DFT results

the Pd-Cd-Al compound Pd4Cd3Al (I4/mmm) was studied in MACE-MPA-0 (machine-learned potential), where its bulk modulus equals 110 GPa. Within PBEsol, the Pd-Ni-In compound PdNiIn4 (P4/mmm) is found to have a bulk modulus of 93 GPa. the magnesium lanthanum tantalum oxide Mg2LaTaO6 (R-3) was studied in r²SCAN, where its bulk modulus equals 162 GPa. Within PBEsol, the thallium rhodium sulfide TlRhS2 (R3m) is found to have a bulk modulus of 70 GPa. Within PBEsol, Li5NI2 (Immm) is found to have a bulk modulus of 25 GPa. the Sr-Tl compound Sr3Tl (P4/mmm) was studied in PBEsol, where its bulk modulus equals 18 GPa. the Cr-Co-Al compound Cr3CoAl4 (P4/mmm) was studied in PET-OMat-S (machine-learned potential), where its bulk modulus equals 123 GPa. CaAu2Al (P63/mmc) was studied in PET-OMAD-S (machine-learned potential), where its bulk modulus equals 71 GPa. Mn4GeTe5 (R-3m) was studied in PET-OMat-S (machine-learned potential) (remark: not the ground state), where its bulk modulus equals 44 GPa. Mg4Zn2S3Te3 (P3m1) (on the lattice of Cd4Zn2S3Te3) was studied in PBEsol, where its bulk modulus equals 41 GPa. the sodium iron hydride Na2FeH4 (I4/mmm) was studied in PBEsol (remark: doubtful), where its bulk modulus equals 39 GPa. Within r²SCAN, the ruthenium rhodium phosphide RuRhP (F-43m) is found to have a bulk modulus of 253 GPa.